Calculated properties

Formula  Symmetry  System  Functional  Remark  IP [eV]
(10-10)-oriented LaAl3C3 surface  P63/mmc, hexagonal  -  r2SCAN+rVV10  -  3.62
SrMgO2  Pnma  (102) surface  r²SCAN  -  3.62
(210)-oriented RbKNb2O6 surface  P4mm, tetragonal  -  r²SCAN  -  6.19
(10-14)-oriented RbLaSe2 surface  R-3m, rhombohedral  -  r2SCAN+rVV10  -  4.77
Ni(NO3)2  P-1  (1-10) surface  r2SCAN+U+rVV10  -  7.80
(103)-oriented Na3Ca2TaO6 surface  Fddd, orthorhombic  -  r²SCAN  -  4.43
(10-10)-oriented Ca3LaN3 surface  P63/mmc, hexagonal  -  r²SCAN  -  2.19
CuScO3  Pnma  (111) surface  r²SCAN  -  6.25
VO(SO4) (vanadyl sulfate)  Cc, monoclinic  (010) slab  r2SCAN+U+rVV10  -  7.33
(112)-oriented CuBSe2 surface  P-4m2, tetragonal  -  r2SCAN+rVV10  -  4.97
MgInGaS4  P4122  (110) surface  r2SCAN+rVV10  -  6.25
TlDyTe2  R-3m  (0001) surface  r2SCAN+rVV10  4f levels left out  3.86